Calculated properties

SnPtS2Te2 (P3m1), Br substituting for S (site 1 of 2), 1 in 8 by rVV10 (remark: doubtful: it relaxed to a cell whose proportions differ from the given one's by over 8%) → substitution energy -0.44 eV